HISS run on MgScPtAu (space group F-43m, no. 216) finished: incompressibility = 118 GPa
PBEsol run on SrCaCl2Br2 (space group P-1, no. 2) finished: incompressibility = 24 GPa
PBEsol run on ordered Ta2Mo0.5W0.5 (space group Cmmm, no. 65) finished: incompressibility = 234 GPa
LDA run on InGaAl2P2Sb2 (space group Pm, no. 6) finished: incompressibility = 66 GPa